Calculated properties

[r2SCAN meta-GGA] hexagonal GaN, native N interstitial neighboring a Ge dopant on a Ga site, in the q = 0 charge state (remark: such values missed their lab check): initial-state N 1s core-level shift ΔEB with respect to the perfect crystal for the atom at 3.9 Å from the defect centre = -0.02 eV, average change in nitrogen 1s binding energy from its perfect-crystal value for 2 atoms 4.0 Å from the defect center (initial-state approximation) = -0.40 eV, initial-state N 1s core-level shift ΔEB with respect to the perfect crystal for the atom at 4.4 Å from the defect centre = 0.13 eV
[r2SCAN+rVV10] clean cobalt (0001) surface, reaction MoCl5 → MoCl4* + Cl*, 0.84 nm² periodic slab model (remark: not checked against measurements): reaction energy with the products still adsorbed and the surface annealed, referenced to the separated reactants = -5.56 eV
[HSE06 on r2SCAN+rVV10 geometries] free-standing (-101) slab of monoclinic (P21/c) ZrO2 with 8 cation layers, uncapped, lattice free to relax in plane, pre-relaxation areas (remark: not checked against measurements; the k-mesh can miss a band edge): ionisation energy (mean of both faces) = 7.58 eV, EA (average of both surfaces) = 2.08 eV, calculated band gap Eg (counting any surface states) = 5.50 eV
[transition-state theory on r2SCAN+rVV10] amorphous Si3N4 with 4.3 NH2 and 4.3 NH per nm², reaction N-H* + WF6 → N-WF5* + HF at a full inhibitor layer of acetylacetone (enol) (bound by Hacac + NH2* → C5H7O2* + NH3; 3.4 per nm²), less one molecule per cell,, 1.16 nm² cell, gas at 10 Pa (remark: not checked against measurements; from a constrained structure, not a true saddle; its edge-sharing tetrahedra may be unusually reactive; one patch of a glass that a learned potential made; the slab has a lower form; with estimated vibrations): log10 of the net rate per site in s⁻¹ at 250 °C, ignoring competing reactions = -8.7, log10 of the net rate per site in s⁻¹ at 400 °C, ignoring competing reactions = -6.5, log10 of the net rate per site in s⁻¹ at 550 °C, ignoring competing reactions = -5.1
[CCSD(T)//ωB97X-D3(BJ)] reaction IrH2Cl2(g) → IrH2Cl(g) + Cl(g) (remark: not checked against measurements): bond dissociation energy at 0 K = 3.34 eV
[r2SCAN+rVV10] Si(100)-(2×1) with the dangling bond of every dimer atom saturated by one H, C atom (in C5H5Co; bonded to H, 2 C and Co; one of 5 alike) of the adsorbed product of the step Si-H* + CoCp2 → Si-Co(C5H5)* + CpH, coverage = 0.85/nm2 (remark: the product may have lower forms): d(C–H) = 1.08 Å, minimum C–C bond length = 1.42 Å, longest C-C bond distance = 1.44 Å, d(C–Co) = 2.07 Å, height z (z = 0 at the top heavy atom of the adsorbate-free surface) = 2.9 Å
[ωB97M-V//ωB97X-D3(BJ)] gas-phase dissociation As(OMe)3⁻ → As(OMe)2⁻ + OCH3 (remark: not checked against measurements; the ion is at best metastable): 0 K dissociation energy = 2.02 eV
[PBEsol ΔSCF on r2SCAN+rVV10 geometries] adsorbate-free Cu(111), Cl atom (bonded to 3 Cu of the surface; one of 3 alike) of reacted PCl3 (split into P (on Cu) and 3 × Cl (on Cu)), coverage = 1.14/nm2 (remark: not checked against measurements; other products may be lower): ΔEB(Cl 2p3/2) relative to P-bonded Cl in PCl3 gas with the surface's pre-adsorption work function added = -3.13 eV
[optB88-vdW//rev-vdW-DF2] SiH2SiH2 adsorbate on Si-terminated RhSi(011) with the MnP structure (lattice axes b < a < c) (remark: the same calculation in rev-vdW-DF2 missed its lab check; some starts fell apart, so it may be short-lived): ΔE_form (ref. SiH4(g) and H2(g)) = -1.37 eV
[RPBE//rev-vdW-DF2] SiH2F2 adsorbed on Si-terminated PtSi(011) (axes b < a < c) (remark: the same calculation in rev-vdW-DF2 missed its lab check): adsorption energy (negative values indicate binding) = 0.12 eV, formation energy relative to HF(g), SiH4(g) and H2(g) = -2.10 eV
[r2SCAN meta-GGA] Si vacancy near the interface of pseudomorphic Si0.5Ge0.5 on Si(001), z = 0.7 Å into Si0.5Ge0.5, with z = 0 at interface 1, site surrounded by 2 Ge and 2 Si nearest neighbours (remark: one site in one model; the same calculation in HSE06 missed its lab check): (0/-1) charge transition level above the VBM of Si0.5Ge0.5 = 0.06 eV, (-1/-2) charge transition level above the VBM of Si0.5Ge0.5 = 0.34 eV
[ωB97M-V//r2SCAN+rVV10] a-HfO2 slab with 6.7 surface OH per nm², reaction O-H* + HfCp(NMe2)3 → O-Hf(C5H5)(NMe2)2* + HNMe2 (HfCp(NMe2)3 = (cyclopentadienyl)tris(dimethylamido)hafnium), 1.19 nm² periodic slab model (remark: r2SCAN+rVV10 missed its lab check on barriers; a lower path may exist; includes a rearrangement of the surface; one patch of a glass that a learned potential made): barrier height measured from the adsorbed state = 0.07 eV
[r2SCAN meta-GGA] InGaZnO4 quenched into the amorphous state at 3 K ps⁻¹, In atom (bonded to 5 O and 1 H; to 6 O without the defect; 1.92 Å from the defect) at an O vacancy holding two H (charge 0; as two H on metals; the missing O was bonded to 2 In and 1 Zn; nearest metals In at 2.0 Å, In at 2.1 Å, Zn at 2.2 Å, Ga at 2.9 Å and Zn at 3.3 Å) (remark: such values missed their lab check, which had only other elements; a learned potential made the glass): ¹¹⁵In nuclear quadrupole coupling constant (C_Q) = 227 MHz, asymmetry ηQ of the quadrupole coupling tensor = 0.66
[ωB97X-D3(BJ)] gaseous RuH(PF3)2⁻, singlet, anion of: hydridobis(trifluorophosphine)ruthenium: zero-point energy = 0.749 eV
[PBEsol ΔSCF on r2SCAN+rVV10 geometries] adsorbate-free Ru(0001), O atom (bonded to C, and to Ru of the surface; one of 3 alike) of intact adsorbed tricarbonyl(2,3-dimethylbutadiene)ruthenium, coverage = 0.99/nm2 (remark: not checked against measurements; at best metastable, as a reacted form is lower): O 1s core-level shift relative to O bonded to C in gas-phase Ru(dmbd)(CO)3, with the work function of the adsorbate-free surface added = -2.96 eV
[HSE06 on r2SCAN geometries] GaP (space group #216), slip by 1/2[1-10] on (111), glide-type plane, not shuffle (remark: not checked against measurements): γus (normal and lateral relaxation) = 1447 mJ/m²
[DD-PBE0 on HSE06 geometries] hexagonal La2O3 (space group P-3m1), vacancy of O, charge -1, spin 1/2, on the O site with 6 La at a mean 2.73 Å, about C3v symmetry, nucleus: La with 7 O at 2.31 to 2.76 Å, 3.86 Å from the atom with the most spin, mean of 3 alike (remark: this charge is never the stable one; the defect's images may have set the spin's place): spin density integrated over the atom's Voronoi cell = 0.005 electrons
[ωB97M-V//ωB97X-D3(BJ)] the gas-phase ion-pair formation e⁻ + SiCl2(OEt) → SiCl2⁻ + OEt⁺ (rearranged) + e⁻ (remark: not checked against measurements): reaction threshold energy from thermochemistry at 0 K = 8.03 eV
[B3LYP-D4/C-PCM] first transition state in the aqueous cleavage of the Si-Si bond of SiH2-SiH2 in the ring SiH2(SiH2)4 (a cluster model of amorphous silicon) by HF2⁻, 3 further explicit waters, etchant at 1 mol/L, associative path; at this point: Si-F forms and 2 H transfers: Si-Si bond distance (bond to the leaving group) = 2.425 Å, magnitude of the imaginary wavenumber = 158 cm⁻¹, silicon–fluorine separation along the forming bond = 2.138 Å, angle between the incoming and leaving groups at the reaction center = 178 deg
[rev-vdW-DF2] F adlayer on the Si-terminated NiSi2(111) surface, periodic surface cell of 1.15 square nanometres (remark: the surface itself rearranges; at best metastable in rev-vdW-DF2; may be far too high, as forms that rebuild the surface were set aside): electron work function at a surface coverage of 15.6 nm⁻² = 6.83 eV, mean net charge per adsorbate from Bader analysis, coverage 15.6 per nm² = -0.83 e
[HSE06 + Boltzmann transport with a constant mean free path] Al2NiSc (space group #63), DFT-r2SCAN optimised structure, a0 < c0 < b0 (remark: the same calculation in r2SCAN missed its lab check; a component's sign depends on the scattering that is assumed; so anisotropic that a polycrystal's value can lie far from the mean): 295 K ordinary Hall coeff. (low field, B along a, − for electrons, + for holes) = 1.37 ×10⁻¹⁰ m³/C, ordinary Hall effect (OHE) coefficient in a weak b-axis magnetic field at 295 K (negative for electrons) = 3.92 ×10⁻¹⁰ m³/C, initial slope dρ_H/dB of the ordinary Hall resistivity at 295 K for B ∥ c (negative if electron-like) = 1.41 ×10⁻¹⁰ m³/C, 295 K ordinary Hall coeff. (low field, avg. over directions, − for electrons, + for holes) = 2.23 ×10⁻¹⁰ m³/C
[HSE06 on r2SCAN geometries] indium zinc oxide (amorphous, 1 In per 1 Zn), O atom (bonded to 1 In and 2 Zn at 1.91 to 2.16 Å), pristine structure from quench run 4 (remark: such values missed their lab check; a learned potential made the glass): nuclear quadrupole coupling constant C_Q of ¹⁷O = 4.05 MHz
[PBE0-D3(BJ)/SMD//B3LYP-D4] Si-O bond breaking by NH2O⁻(aq) in SiO2 modeled as a Si(OH)2F-OSi(OH)3 cluster, plus 3 explicit H2O, etchant conc. 1 M, proceeding associatively (remark: this method missed its lab check; the change with temperature is unreliable): decadic logarithm of the Eyring–Polanyi rate per bond in s⁻¹ at 80 °C with etchant at 1 mol dm⁻³ = 2.3
[B2GP-PLYP-D3(BJ)//ωB97X-D3(BJ)] gas-phase dissociation AlH(OSiMe3) → AlH + OSiMe3 (remark: not checked against measurements): bond dissociation energy at 0 K = 4.41 eV